DFT results

Cu3Au-type Ir$_{3}$Ta by PBE => bulk modulus 325 GPa
GaBN$_{2}$ [R3m] by PBEsol => bulk modulus 246 GPa
Zn$_{3}$W [Pm-3m] by PBEsol => bulk modulus 169 GPa
full-Heusler SnCo$_{2}$Ti by optB88-vdW => bulk modulus 177 GPa
Ba (barium) [Fm-3m] by PBEsol => bulk modulus 9 GPa; vs observed: Ba (bcc, Im-3m): bulk modulus 10.3 GPa
SbO$_{2}$ (antimony tetroxide) [Fm-3m], with the lattice vectors of BiO$_{2}$ by PET-MAD-S 1.6 (machine-learned potential) => bulk modulus 93 GPa; vs observed: unstrained SbO2 (β): bulk modulus 105 GPa
MoSi2-type PdZr$_{2}$ [I4/mmm] by optB88-vdW => bulk modulus 128 GPa
Ni$_{2}$Zr$_{3}$RuSi$_{3}$ [P3m1] by SevenNet-0 (machine-learned potential) => bulk modulus 137 GPa
Li2MnCoP2 [P-4m2] by PET-OMat-S (machine-learned potential) => bulk modulus 72 GPa
ordered AlAs$_{0.5}$Sb$_{0.5}$ [P-4m2] by PBEsol => bulk modulus 62 GPa
BAs (boron arsenide) [P-6m2] by rev-vdW-DF2 => bulk modulus 60 GPa; vs observed: BAs (cubic, F-43m): bulk modulus 142 GPa (single crystal)
ordered Mg$_{0.375}$Hg$_{0.375}$Zn$_{0.25}$Se [Cmm2], with the lattice vectors of Cd$_{3}$Hg$_{3}$Zn$_{2}$Se$_{8}$ by PET-OMat-S (machine-learned potential) => bulk modulus 38 GPa
alpha-tin [Fd-3m] by PBE => bulk modulus 36 GPa; vs observed: bulk modulus 42.6 GPa (α (diamond cubic))
GaNi$_{4}$CuSe$_{8}$ [F-43m] by MACE-MPA-0 (machine-learned potential) => bulk modulus 73 GPa
Ni$_{2}$PdFe [R3m] by MACE-MPA-0 (machine-learned potential) => bulk modulus 184 GPa
ZrSiO [P4/nmm] by MACE-MPA-0 (machine-learned potential) => bulk modulus 212 GPa